AuCs8I3Br4 (#166) by r²SCAN+rVV10 => gold electric field gradient (V_zz) 1.33 ×10²¹ V/m², EFG asymmetry (Au) 0.00, magnitude of the Au quadrupole coupling constant 17.6 MHz, highest ν_NQR(Au) 8.81 MHz